Q: What does rVV10 give for chalcopyrite CuGaSe$_2$ (I$\bar{4}$2d, No. 122)?
A: The theoretical energy gap is 0.00 eV.
When it is measured, the band gap is 1.67 eV (chalcopyrite, direct).

Task: estimate the optB88-vdW result for cubic perovskite CsCaCl$_3$ (Pm$\bar{3}$m, No. 221).
Answer: V/N 31.0 Å³ per atom